Simulation summary

formula; system; method; remark; ligand-uptake reaction energy [eV]
α-AlF₃ (112̄0); reaction Al(HCOO)2* + F* + HCOOH(g) → Al(HCOO)3* + HF(g) at a top Al atom (originally bonded to 5 F), surface area of 1.39 nm² per cell; r2SCAN+rVV10; "not checked against measurements; a state may be metastable"; -0.16